DFT results

Task: estimate the DFT-r2SCAN result for diffusion of the pair of substitutional Mo and a vacancy on Ti sites along the (011) twin boundary in C54 TiSi2 (with a the shortest axis and c the longest) (remark: not checked against measurements).
Answer: E_segr vs the same defect in bulk TiSi2 (<0 = bound) -0.41 eV